DFT results

CoAl2O4 (space group Fd-3m) by GGA-PBE -> energy of formation -2.34 eV/atom; vs experimental value: formation enthalpy -2.8825 eV/atom (cubic, 298 K)
trigonal CaC3Cl2 (space group P-3m1, #164) by r2SCAN+rVV10 -> volume 18.9 Å³/atom